Computed values

| Formula | Space group | Case | Method | Remark | Result |
|---|---|---|---|---|---|
| Bi1 In1 Ni3 Pd1 | P3m1, #156 | - | DFT (PBEsol) | - | resistivity times mean free path, ρλ (along c) 16.53 10⁻¹⁶ Ω m² |
| YNi2Si2 | I4/mmm | on the lattice of YPd2Si2 | DFT (PBEsol) | - | resistivity times mean free path, ρλ (along c) 10.57 10⁻¹⁶ Ω m² |
| Pd2 Si2 Y1 | I4/mmm, #139 | - | DFT (PBEsol) | - | resistivity times mean free path, ρλ (along c) 7.441 10⁻¹⁶ Ω m² |
| Be | P6$_3$/mmc, #194 | - | r²SCAN+rVV10 | - | resistivity times mean free path, ρλ (along c) 25.32 10⁻¹⁶ Ω m² |
| δ-Pd$_2$Al$_3$ | P$\bar{3}$m1, #164 | - | DFT (PBEsol) | - | resistivity times mean free path, ρλ (along c) 18.61 10⁻¹⁶ Ω m² |
| Mo1 S3 Ta1 Te1 | P3m1, #156 | - | PBE+D3(BJ) | - | resistivity times mean free path, ρλ (along c) 7655 10⁻¹⁶ Ω m² |
| Fe2 Si2 Y1 | I4/mmm, #139 | - | DFT (PBEsol) | - | resistivity times mean free path, ρλ (along c) 8.069 10⁻¹⁶ Ω m² |
| Co1 Cu2 Ti1 | P4mm, #99 | - | DFT (PBEsol) | - | resistivity times mean free path, ρλ (along c) 41.53 10⁻¹⁶ Ω m² |
| 1T-TiTe$_2$ | - | - | PBE+D3(BJ) | doubtful | resistivity times mean free path, ρλ (along c) 47.81 10⁻¹⁶ Ω m² |
| AlB2-type HfB$_2$ | - | at 4 GPa | DFT (PBEsol) | - | resistivity times mean free path, ρλ (along c) 22.86 10⁻¹⁶ Ω m² |
| PdCu2 | P-3m1 | - | DFT (PBEsol) | - | resistivity times mean free path, ρλ (along c) 10.55 10⁻¹⁶ Ω m² |
| Al3 Cu2 | R$\bar{3}$m, #166 | - | DFT (PBEsol) | - | resistivity times mean free path, ρλ (along c) 13.26 10⁻¹⁶ Ω m² |
| TaAl3 | I4/mmm | on the lattice of NiAl3 | DFT (PBE) | - | resistivity times mean free path, ρλ (along c) 52.20 10⁻¹⁶ Ω m²; mean Fermi velocity 3.313 10⁵ m/s |
| YIr2Si2 | I4/mmm | - | DFT (PBEsol) | - | resistivity times mean free path, ρλ (along c) 11.24 10⁻¹⁶ Ω m² |
| C1 N2 Nb1 Ti2 | P3m1, #156 | - | DFT (PBE) | - | resistivity times mean free path, ρλ (along c) 8.955 10⁻¹⁶ Ω m² |
| Pd3AuBiSn | P3m1 | - | DFT (PBE) | - | resistivity times mean free path, ρλ (along c) 11.84 10⁻¹⁶ Ω m² |